Calculations on TiV3Pd12 (P4/mmm) with r2SCAN meta-GGA yield a field gradient Vzz (Ti) of -0.12 ×10²¹ V/m², a field gradient's asymmetry (Ti) of 0.00, a quadrupole coupling size (Ti) of 0.717 MHz and a highest NQR line (Ti) of 0.154 MHz.